Calculated properties

HSE06 predicts that the complex formed by a Ga-for-Al substitution and H in an interstitial position (Ga_Al–Hᵢ) in α-Al₂O₃ (charge 0, spin 1/2, about C3 symmetry, nucleus: O with 3 Al at 1.85 to 1.95 Å, 1 Ga at 1.93 Å and 1 H at 2.07 Å, 2.07 Å from the atom with the most spin, mean of 3 alike) (remark: this charge is never the stable one) has an isotropic ¹⁷O hyperfine constant A_iso of -41.7 MHz, a ¹⁷O dipolar hyperfine coupling T (A∥ = a_iso + 2T) of -11.4 MHz, a CQ(¹⁷O) of 2.61 MHz, an asymmetry parameter of the electric-field-gradient (EFG) tensor of 0.70, a Voronoi spin population of the atom of 0.061 electrons and a s-orbital spin population in the atom's PAW sphere of 0.005 electrons. DD-r²SCAN predicts that the complex formed by a substitutional S atom and a vacancy (SC–VC) in C (space group Fd3̄m) (charge-state-specific ground-state geometry) has an algebraically smallest eigenvalue of Pij, the elastic dipole tensor, in the -2 charge state with EF at the valence-band edge (positive if the crystal expands) of -4.2 eV, a middle principal elastic dipole moment at charge -2, Fermi level at VBM (sign convention: positive expands the crystal) of 21.9 eV and a P_max(q = -2, EF = E_VBM), largest eigenvalue of the elastic dipole tensor (positive = expansion) of 21.9 eV. PBEsol predicts that the band of the N-C stretch of CH2 bonded to C and N (mixed with the N-C stretch of CH3 bonded to N; 2 modes per cell) at the reacting site after the step N-H* + Hf(NEtMe)4 → N-Hf(NEtMe)3* + HNEtMe on NH₂-terminated α-cristobalite SiO₂(101) (4.9 NH₂/nm²) (1.6 nm² per periodic cell) (remark: one of several forms of this termination; the product may have lower forms) has a d_avg of the bonds involved in the stretching mode of 1.451 Å. r²SCAN-D4/SMD//B3LYP-D4 predicts that hydrolysis of the B-O bond in B(OH)₂-OSi(OH)₃ (a borosilicate glass cluster model) by water in aqueous solution (model with 6 extra explicit waters, reacting associatively in pure water) (remark: this method missed its lab check; in ωB97M-V/SMD it lies below a neighboring minimum, so is no barrier from that side) has a Gibbs free energy of the second transition state (H transfer) relative to the separated reactants at 25 °C of 10.4 kJ/mol and a G_rel of the 4th TS (B–O bond-breaking step, 25 °C, separated reactants as reference) of 31.4 kJ/mol. r²SCAN predicts that an Al atom (bonded to 4 O at 1.73 to 1.81 Å; 3.4 Å into the amorphous Al2O3 from the electrode's outer plane) in a stack of metal-insulator-metal stack (amorphous Al₂O₃, TaN(001) electrodes) (remark: one small model of the interface; the stack has a lower, rebuilt form) has a Bader atomic charge QB(Al) in the electronic ground state of 2.58 e and a number of screening electrons drawn onto the core-hole atom in states within roughly 1 eV of the Fermi energy of 0.08. HSE06 predicts that the complex formed by a Be-for-Al substitution and a Ti-for-Al substitution (BeAl–TiAl) in AlN (charge-state-specific ground-state geometry) (remark: not checked against measurements) has a ΔV_rel (q = -1, EF = EV) of 0.4 Å^3, a relaxation volume of the defect with charge -1, electron chemical potential at the CBM of -6.6 Å^3, a rate of change of the formation energy with equibiaxial tensile strain in (001), charge -1, Fermi level at the top of the valence band of -179 meV/%, a dE_f/dε for uniaxial stress ∥ [100] (ε > 0 in tension, q = -1, EF = E_VBM, min. over orientations) of -69 meV/% and a maximum strain derivative of the defect formation energy over orientations, uniaxial tension along [100], charge state -1, Fermi level at the VBM of -53 meV/%. r²SCAN gives Brᵢ diffusion in CaF₂ (space group Fm3̄m) (path: the lowest for long-range travel, charge +1) (remark: not checked against measurements) an Em(ΔV/V0 = -1.5%, hydrostatic strain) of 1.039 eV, an Em(ΔV/V0 = +1.5%, hydrostatic strain) of 1.109 eV, a diffusion barrier with -2% equibiaxial strain applied in the (001) plane (most favourable orientation) of 1.090 eV, a diffusion barrier with +2% equibiaxial strain applied in the (001) plane (most favourable orientation) of 1.170 eV, an Em under [110] uniaxial stress at -1% strain (most favourable orientation) of 1.137 eV and an Em under [110] uniaxial stress at +1% strain (most favourable orientation) of 1.128 eV. r²SCAN+rVV10 predicts that pyridine adsorbed on fluorinated bixbyite Y2O3(111), with 9.3 F per nm² (molecular adsorbate, areal density 0.52 nm⁻²) (remark: not checked against measurements; one of several forms of this termination) has an adsorption energy (negative if bound) of -1.13 eV. LAK on r²SCAN geometries gives an O atom (bonded to 2 Ga and 1 Zn; 2.88 Å from the defect) at an O vacancy with one H 2.5 Å away (charge -1; as H on metal; the missing O was bonded to 4 In; the metals nearest to the vacant site are In at 1.9 Å, In at 2.0 Å, In at 2.5 Å, In at 2.7 Å and Ga at 3.6 Å) in low-density a-InGaZnO₄ model with ρ = 5.53 g·cm⁻³ (remark: such values missed their lab check; a learned potential made the glass; metals trap two of the electrons, and in HSE06 such forms are almost never as stable as charge +1; includes a lasting rearrangement of the glass) a C_Q (e²qQ/h) of ¹⁷O of 5.56 MHz. RPBE on rescaled r²SCAN geometries predicts that a self-supporting film (orientation (110), thickness 0.42 nm) of OsSi (space group Pm3̄m) (2-atomic-layer-thick film) (remark: not checked against measurements) has an energy per atom relative to the bulk crystal at 0 K of 0.715 eV/atom and a (E − E_bulk)/A at 0 K (A the nominal surface area) of 1.84 J/m². r²SCAN+rVV10 gives one H2O molecule in borosilicate glass with four B to 15 Si (modelled as Si30B8O72) (at one cell's bottleneck, in a ring of 8 Si, 2 B and 10 O atoms, centred 2.21 Å from the nearest atom of the undisturbed glass, closest contact H to O 1.86 Å, at the transition state) (remark: the glass is a bond-switching model; a lower path may be missing) a 7th highest harmonic frequency of the guest (host atoms fixed) of 270 cm^-1 and a 8th highest harmonic frequency of the guest (host atoms fixed) of 220 cm^-1. r²SCAN gives a substitutional Hf atom (HfAu) in Au (space group Fm3̄m) a QTAIM atomic charge q(Hf) of 2.00 e, an atomic magnetic moment of hafnium of 0 μB, a relaxation volume of 2.9 Å^3 and a nearest Hf–Au separation of 2.89 Å. DD-PBE0 on HSE06 geometries gives the complex formed by a Sc-for-Ga substitution and the Ga vacancy (ScGa–VGa) in GaN (charge -1, spin 1, about Cs symmetry, nucleus: Sc with 4 N at 1.97 to 2.16 Å, part of the defect, 4.56 Å from the atom with the most spin) a Voronoi spin population of the atom of 0.004 electrons. HISS + transition-state theory with r²SCAN prefactors predicts that interstitial O in a non-crystalline In-Ga-Zn mixed oxide (In:Ga:Zn = 1:2:1 by moles of metal) (site-averaged) (remark: a learned potential made the glass; not checked against measurements; it may sooner change its charge at some sites; a lower hop is often missed) has a log10 Γ for the lowest-barrier hop of the extra oxide ion, Γ in s⁻¹, q = -2, 100 °C of -0.3, a log10 Γ for the lowest-barrier hop of the extra oxide ion, Γ in s⁻¹, q = -2, 250 °C of 3.6 and a log10 Γ for the lowest-barrier hop of the extra oxide ion, Γ in s⁻¹, q = -2, 400 °C of 5.7. PBEsol gives Ti5Si3 (space group P63/mcm) (Mn5Si3-type structure, in shear on (01-10) along [2-1-10], other stresses relaxed) a τ_true(γ = 1.4%) of 1.24 GPa, a τ_true(γ = 3.5%) of 3.13 GPa, a τ_true(γ = 7%) of 6.33 GPa, a τ_true(γ = 10.5%) of 9.56 GPa, a τ_true(γ = 14%) of 12.8 GPa and a τ_true(γ = 17.5%) of 15.7 GPa. HSE06 predicts that interstitial W in zinc-blende GaAs (space group F-43m) (charge +1, spin 1/2, about C3v symmetry, nucleus: As with 4 Ga at 2.37 to 2.46 Å, 5.11 Å from the atom with the most spin) (remark: the isotropic part lacks core polarization; in a test radical the isotropic part was over 25% off the all-electron value) has an A_iso(⁷⁵As) of 64.5 MHz and a ⁷⁵As anisotropic HFCC (A∥ − A_iso)/2 of 12.3 MHz. ωB97M-V/SMD//B3LYP-D4 predicts that the H₃PO₄-aided aqueous reaction of water with the SiCN model cluster SiF₃-NHCH₃ that breaks the Si–N bond (3 extra explicit H2O, [etchant] = 1 M, associative pathway) (remark: this method missed its lab check) has an electronic energy of the fourth transition state relative to the separated reactants (Si-O breaks and H transfer) of -83.6 kJ/mol, an electronic energy of INT4 (adduct) relative to the separated reactants of -122.2 kJ/mol, a TS5 electronic energy for the Si–N scission step referenced to the reactants at infinite separation of -59.7 kJ/mol and an electronic energy of the post-reaction complex with respect to the separated reactants of -148.1 kJ/mol. HSE06 on r²SCAN geometries predicts that an O atom (bonded to 1 Ga and 2 Zn; 3.36 Å from the defect) at an O vacancy (charge +2; the missing O was bonded to 3 Zn; nearest metals Zn at 2.1 Å, Zn at 2.7 Å, Zn at 2.7 Å, Ga at 3.2 Å and Zn at 3.3 Å) in amorphous Ga-Zn oxide (Ga:Zn = 1:2) (remark: such values missed their lab check; a learned potential made the glass; includes a lasting rearrangement of the glass) has a C_Q (e²qQ/h) of ¹⁷O of 6.37 MHz. DD-RSH-CAM gives Bi on Al's site in Al8SbAs7 (space group F-43m) (an ordered alloy, on the 16e site with 4 As neighbours at a mean 2.48 Å) (remark: a charge may not be stable) a highest stable charge q of 2 e. HSE06 (relaxed in HSE06) gives V_O defect in amorphous In-Hf-Zn oxide, In/Hf/Zn = 3/1/2 (EF at the CBM, referenced to ½O₂) (remark: a learned potential made the glass; not checked against measurements) a site-to-site variation (standard deviation) of ΔHf for the defect with charge +2 of 0.62 eV. r²SCAN gives Sc on Hf's site next to a vacancy of O in HfO2 (space group Pca21) (in its lowest form at each charge) (remark: its two charges lie on unlike sites or axes; not checked against measurements) a (0/1−) level relative to the valence band maximum of 3.55 eV, a pressure coefficient of ε(0/-1) − EV of -6 meV/GPa and a linear pressure coefficient of E_CBM − ε(0/-1) of 17 meV/GPa. r²SCAN+rVV10 predicts that polar orthorhombic (space group No. 29) Hf₀.₅Zr₀.₅O₂ with Si on 3.12% of cation sites and uncompensated V_O on 3.12% of the O sublattice (fully relaxed, one Zr₁₆Hf₁₅SiO₆₂ SQS, uniform switching through the tetragonal P4_2/nmc structure) (remark: this method missed its lab check; real films switch at far lower fields) has an intrinsic coercive field from the maximum slope of the switching path, forward of 8.5 MV/cm and a backward intrinsic coercive field (maximum-slope estimate from the switching path) of 4.9 MV/cm. r²SCAN+rVV10 gives the band of the bend of SiH bonded to Ge and two Si (2 modes per cell) at the reacting site after the step AsH3(g) → AsH2* + H* (at the two atoms of one dimer (bare Si and bare Si)) on clean Si₀.₅Ge₀.₅(001)(2×1) (2.5 nm² per periodic cell) (remark: not checked against measurements; the product may have lower forms) an out-of-plane IR intensity per cell of 0.1 km/mol. r²SCAN gives a Zn atom (bonded to 4 O; 3.65 Å from the defect) at an O vacancy (charge +2; the missing O was bonded to 1 In, 1 Ga and 1 Zn; nearest metals Ga at 1.8 Å, Zn at 2.1 Å, In at 2.4 Å, Zn at 3.3 Å and In at 3.4 Å) in amorphous In-Ga-Zn oxide (In:Ga:Zn = 5:1:3) (remark: such values missed their lab check; a learned potential made the glass) a ⁶⁷Zn quadrupolar coupling constant C_Q of -29.9 MHz and an EFG tensor asymmetry of 0.47.